{"compound": "CaCu2Si", "space_group": "P63/mmc, no. 194", "system": "(10-10) surface plane, 10.5 Å film", "method": "GGA-PBEsol", "remark": "doubtful", "density of states N(E) averaged over approximately EF ± 0.2 eV [states/eV per atom]": 0.472}
{"compound": "CrTi2Te4", "space_group": "C2/m", "system": "(110) surface, 10.8 Å film", "method": "TASK", "density of states N(E) averaged over approximately EF ± 0.2 eV [states/eV per atom]": 0.361, "spin polarization near the Fermi level [%]": 100, "largest on-site spin moment [Bohr magnetons]": 3.952}
{"compound": "Pt4Pd5Ge4", "space_group": "I4/m, no. 87", "system": "(101) surface plane, 11.1 Å film", "method": "HISS", "density of states N(E) averaged over approximately EF ± 0.2 eV [states/eV per atom]": 0.278}
{"compound": "Au2Ga2Sn", "space_group": "P63/mmc, no. 194", "method": "r2SCAN+SOC", "density of states N(E) averaged over approximately EF ± 0.2 eV [states/eV per atom]": 0.315}
{"compound": "alpha-iron disilicide", "system": "(001) surface plane, 20.4 Å film", "method": "r2SCAN+rVV10", "density of states N(E) averaged over approximately EF ± 0.2 eV [states/eV per atom]": 0.372}
{"compound": "V6Mo2Mn", "space_group": "C2/m", "system": "(001) surface, 18.9 Å film", "method": "GGA-PBEsol", "density of states N(E) averaged over approximately EF ± 0.2 eV [states/eV per atom]": 1.030}
{"compound": "BaCaZn", "space_group": "C2/m, no. 12", "system": "(010) surface plane, 8.8 Å film", "method": "r2SCAN+SOC", "density of states N(E) averaged over approximately EF ± 0.2 eV [states/eV per atom]": 1.028}
{"compound": "BaRhGe3", "space_group": "I4mm", "method": "WC", "density of states N(E) averaged over approximately EF ± 0.2 eV [states/eV per atom]": 0.387}